Computed values

Formula & Space group & System & Method & Remark & Result \\
\hline
α-quartz silica & P3221 & nitrogen substituting for oxygen, lowest formation energy configuration for each q & DD-r2SCAN & not checked against measurements & relaxation volume (charge state +1, electron reservoir at the VBM) 3.3 Å³; charge-state +1 relaxation volume, Fermi level pinned to the conduction band edge 24.0 Å³ \\
amorphous InGaZnO4 of low density (4.75 g/cm³) & - & O atom (neighbours Ga at 1.84 Å (which has 4 O), In at 2.10 Å (4 O), In at 2.15 Å (6 O); 2.65 Å from the defect) at an O vacancy (charge 0; the missing O was bonded to 1 In, 1 Ga and 2 Zn; nearest metals Zn at 2.1 Å, Ga at 2.2 Å, In at 2.3 Å, Zn at 2.4 Å and Zn at 3.0 Å), 1 eV broadening, energy scale calibrated to ZnO's measured peak & r2SCAN with half a core hole & not checked against measurements; a learned potential made the glass & O K-edge absorption cross section at the 1st of 3 peaks 0.83 Mb; O K-edge XAS intensity at the top of peak 2 of 3 (as a cross section) 1.27 Mb; σ_peak (O K-edge XAS, peak 3 of 3) 0.66 Mb \\
Si (silicon) & - & carbon interstitial, charge +1, spin 1/2, about C2v symmetry, nucleus: Si with 4 Si at 2.34 to 2.36 Å, 6.77 Å from the atom with the most spin, mean of 4 alike & r2SCAN on HSE06 geometries & - & atomic spin population (Voronoi partitioning) 0.003 electrons \\
N2* dissociation to 2 N* on NH/Mo(110) at a coverage of 7.1 NH/nm² & - & periodic surface cell of 1.12 square nanometres & rev-vdW-DF2 & the layer has a lower arrangement that the search missed; the layer rearranges into a higher form than its reference, and a lower one may exist; the search may have missed a lower arrangement of the layer & N···N distance in the TS, breaking bond 1.73 Å; imaginary frequency of the transition state (magnitude, rigid slab) 630 1/cm; transition-state net Bader charge of the adsorbate -1.81 e; E_ZPE(TS) − E_ZPE(IS) -0.05 eV \\
bare (-111) surface of monoclinic HfO2 & - & ligand transfer O* + PCl3 → O-PCl2* + Cl*, which hands Cl to a top Hf atom (originally bonded to 6 O), in-plane supercell area: 1.31 nm2 & ωB97M-V//r2SCAN+rVV10 & not checked against measurements & adsorption energy before reaction (negative if bound) -1.12 eV \\
aluminum solute at the Σ11[1-10](113) symmetrical tilt grain boundary in face-centered cubic iridium & - & 1 solute atom per 0.86 nm² & r2SCAN & only its sign was checked against measurements & Rice-Wang ΔW_sep per solute, most favorable free-surface site on either side of the fracture (< 0 embrittling) -0.47 eV; ΔW_sep (solute at its lowest-energy fracture-surface site) -0.09 J/m2 \\
a-Al2O3 slab with 7.2 surface OH per nm² & - & MoOCl4 adsorbed on a full inhibitor layer of (dimethylamino)trimethylsilane (bound by SiMe3(NMe2) + H* → SiC3H9* + C2H7N; 2.7 per nm²), less one molecule per cell,, 1.11 nm² periodic slab model & transition-state theory on rev-vdW-DF2//r2SCAN+rVV10 & not checked against measurements; one patch of a glass that a learned potential made; the slab has a lower form; with estimated vibrations & Arrhenius desorption activation energy of the intact molecule at 400 °C 0.59 eV; log10 of the rate coefficient for molecular desorption in s⁻¹ at 250 °C 10.8; log10 of the rate coefficient for molecular desorption in s⁻¹ at 400 °C 12.1; log10 of the rate coefficient for molecular desorption in s⁻¹ at 550 °C 12.9 \\